HSE06 on r²SCAN geometries run on amorphous InGaZnO4 quenched at 270 K/ps, In atom (bonded to 5 O; to 4 O without the defect; 2.85 Å from the defect) at interstitial H (charge -1; as a hydroxyl; nearest metals Ga at 2.4 Å, In at 2.5 Å, Zn at 2.5 Å, In at 2.8 Å and In at 2.8 Å) (remark: such values missed their lab check, which had only other elements; a learned potential made the glass; metals trap two of the electrons, and in HSE06 such forms are almost never as stable as charge +1; includes a lasting rearrangement of the glass) finished: QCC C_Q for In-115 = -104 MHz